Relaxed structures from a DFT study of pyridine adsorbed on bare Ru(10-10)

They can include metastable forms and reference structures, such as a clean host or a free molecule. Learned potentials proposed many of the starting structures, and made any amorphous part.

A slab (C5H5NRu64), relaxed in r2SCAN+rVV10 with the first 32 atoms held:
75
Lattice="10.788 0 0 -5.394 8.5036 0 0 0 29" pbc="T T F"
Ru 0 1.063 5
Ru 2.697 1.063 5
Ru 5.394 1.063 5
Ru 8.091 1.063 5
Ru -2.697 5.315 5
Ru 0 5.315 5
Ru 2.697 5.315 5
Ru 5.394 5.315 5
Ru -1.349 3.189 5.779
Ru 1.349 3.189 5.779
Ru 4.045 3.189 5.779
Ru 6.743 3.189 5.779
Ru -4.045 7.441 5.779
Ru -1.349 7.441 5.779
Ru 1.349 7.441 5.779
Ru 4.045 7.441 5.779
Ru 1.349 1.063 7.336
Ru 4.045 1.063 7.336
Ru 6.743 1.063 7.336
Ru 9.44 1.063 7.336
Ru -1.349 5.315 7.336
Ru 1.349 5.315 7.336
Ru 4.045 5.315 7.336
Ru 6.743 5.315 7.336
Ru 0 3.189 8.114
Ru 2.697 3.189 8.114
Ru 5.394 3.189 8.114
Ru 8.091 3.189 8.114
Ru -2.697 7.441 8.114
Ru 0 7.441 8.114
Ru 2.697 7.441 8.114
Ru 5.394 7.441 8.114
Ru 0.004 1.056 9.689
Ru 2.692 1.066 9.704
Ru 5.404 1.063 9.714
Ru 8.085 1.059 9.691
Ru -2.699 5.318 9.701
Ru 0 5.315 9.702
Ru 2.697 5.322 9.708
Ru 5.392 5.319 9.708
Ru -1.356 3.189 10.463
Ru 1.353 3.199 10.467
Ru 4.047 3.19 10.471
Ru 6.742 3.197 10.465
Ru -4.043 7.433 10.456
Ru -1.346 7.432 10.473
Ru 1.344 7.436 10.464
Ru 4.043 7.444 10.481
Ru 9.49 1.075 11.949
Ru 1.434 1.064 11.973
Ru 4.054 1.052 12.021
Ru 6.698 1.072 11.994
Ru -1.346 5.291 12.014
Ru 1.363 5.305 12.027
Ru 4.036 5.31 12.013
Ru 6.721 5.328 12.021
Ru -0.017 3.154 12.746
Ru 2.724 3.208 12.695
Ru 5.364 3.204 12.683
Ru 8.084 3.17 12.738
Ru -2.662 7.405 12.682
Ru -0.036 7.4 12.682
Ru 2.668 7.55 12.771
Ru 5.425 7.489 12.785
N -0.802 1.566 13.921
C 8.598 1.769 14.295
C -0.065 0.436 14.422
C 7.862 0.48 14.501
H 0.917 0.669 14.82
H 6.845 0.592 14.866
C 3.172 7.795 14.884
C 4.616 7.799 14.883
H 8.468 2.482 15.132
H 2.66 7.023 15.449
H 5.138 7.072 15.496

A slab (C5H5NRu64), relaxed in rev-vdW-DF2 with the first 32 atoms held:
75
Lattice="10.8452 0 0 -5.4226 8.5487 0 0 0 29.1537" pbc="T T F"
Ru 0 1.069 5.027
Ru 2.711 1.069 5.027
Ru 5.423 1.069 5.027
Ru 8.134 1.069 5.027
Ru -2.711 5.343 5.027
Ru 0 5.343 5.027
Ru 2.711 5.343 5.027
Ru 5.423 5.343 5.027
Ru -1.356 3.206 5.81
Ru 1.356 3.206 5.81
Ru 4.066 3.206 5.81
Ru 6.779 3.206 5.81
Ru -4.066 7.48 5.81
Ru -1.356 7.48 5.81
Ru 1.356 7.48 5.81
Ru 4.066 7.48 5.81
Ru 1.356 1.069 7.375
Ru 4.066 1.069 7.375
Ru 6.779 1.069 7.375
Ru 9.49 1.069 7.375
Ru -1.356 5.343 7.375
Ru 1.356 5.343 7.375
Ru 4.066 5.343 7.375
Ru 6.779 5.343 7.375
Ru 0 3.206 8.157
Ru 2.711 3.206 8.157
Ru 5.423 3.206 8.157
Ru 8.134 3.206 8.157
Ru -2.711 7.48 8.157
Ru 0 7.48 8.157
Ru 2.711 7.48 8.157
Ru 5.423 7.48 8.157
Ru 0.003 1.062 9.736
Ru 2.706 1.072 9.749
Ru 8.127 1.065 9.739
Ru -2.713 5.347 9.749
Ru -0.001 5.344 9.75
Ru 5.431 1.069 9.759
Ru 2.71 5.349 9.755
Ru 5.42 5.347 9.755
Ru -1.363 3.206 10.513
Ru 1.358 3.215 10.519
Ru 4.068 3.207 10.522
Ru 6.778 3.214 10.515
Ru -4.066 7.473 10.51
Ru -1.354 7.472 10.523
Ru 1.351 7.476 10.517
Ru 4.064 7.483 10.533
Ru 1.439 1.069 12.031
Ru 9.538 1.079 12.008
Ru 4.075 1.059 12.079
Ru 6.733 1.078 12.052
Ru -1.354 5.319 12.073
Ru 1.367 5.332 12.086
Ru 4.058 5.338 12.072
Ru 6.759 5.355 12.08
Ru 5.394 3.22 12.75
Ru -2.677 7.446 12.747
Ru -0.037 7.442 12.747
Ru -0.017 3.168 12.812
Ru 2.738 3.223 12.762
Ru 8.124 3.185 12.803
Ru 5.452 7.527 12.849
Ru 2.681 7.586 12.833
N -0.808 1.571 13.984
C 8.649 1.778 14.366
C -0.067 0.439 14.489
C 7.907 0.489 14.571
H 6.882 0.603 14.938
H 0.92 0.676 14.893
C 3.189 7.843 14.955
C 4.638 7.845 14.955
H 8.525 2.494 15.211
H 2.673 7.067 15.525
H 5.16 7.116 15.58

A slab (C5H5NRu64), relaxed in vdW-DF2 with the first 32 atoms held:
75
Lattice="11.1785 0 0 -5.5893 8.8114 0 0 0 30.0498" pbc="T T F"
Ru 0 1.101 5.181
Ru 2.795 1.101 5.181
Ru 5.589 1.101 5.181
Ru 8.384 1.101 5.181
Ru -2.795 5.507 5.181
Ru 0 5.507 5.181
Ru 2.795 5.507 5.181
Ru 5.589 5.507 5.181
Ru -1.398 3.304 5.988
Ru 1.398 3.304 5.988
Ru 4.191 3.304 5.988
Ru 6.987 3.304 5.988
Ru -4.191 7.71 5.988
Ru -1.398 7.71 5.988
Ru 1.398 7.71 5.988
Ru 4.191 7.71 5.988
Ru 1.398 1.101 7.602
Ru 4.191 1.101 7.602
Ru 6.987 1.101 7.602
Ru 9.782 1.101 7.602
Ru -1.398 5.507 7.602
Ru 1.398 5.507 7.602
Ru 4.191 5.507 7.602
Ru 6.987 5.507 7.602
Ru 0 3.304 8.408
Ru 2.795 3.304 8.408
Ru 5.589 3.304 8.408
Ru 8.384 3.304 8.408
Ru -2.795 7.71 8.408
Ru 0 7.71 8.408
Ru 2.795 7.71 8.408
Ru 5.589 7.71 8.408
Ru 0.002 1.094 10.038
Ru 2.79 1.104 10.047
Ru 8.38 1.098 10.045
Ru -2.796 5.512 10.05
Ru 5.599 1.101 10.056
Ru -0.002 5.507 10.05
Ru 2.796 5.513 10.058
Ru 5.585 5.512 10.058
Ru -1.406 3.305 10.833
Ru 1.4 3.317 10.84
Ru 4.194 3.307 10.843
Ru 6.986 3.317 10.833
Ru -4.195 7.699 10.839
Ru -1.395 7.7 10.845
Ru 1.395 7.702 10.843
Ru 4.186 7.717 10.866
Ru 1.499 1.105 12.393
Ru 6.925 1.113 12.414
Ru 9.841 1.116 12.382
Ru 4.201 1.091 12.457
Ru -1.4 5.47 12.457
Ru 1.408 5.493 12.468
Ru 4.183 5.511 12.452
Ru 6.97 5.515 12.462
Ru 5.559 3.321 13.14
Ru -2.755 7.668 13.136
Ru -0.041 7.663 13.135
Ru -0.008 3.269 13.216
Ru 2.826 3.326 13.153
Ru 8.364 3.262 13.213
Ru 2.748 7.832 13.243
Ru 5.628 7.76 13.253
N -0.839 1.629 14.439
C 8.947 1.845 14.857
C -0.106 0.502 14.976
C 8.215 0.568 15.133
H 0.902 0.718 15.309
H 7.191 0.668 15.471
C 3.33 8.188 15.47
C 4.778 8.19 15.471
H 8.842 2.586 15.666
H 2.816 7.394 15.999
H 5.303 7.455 16.069
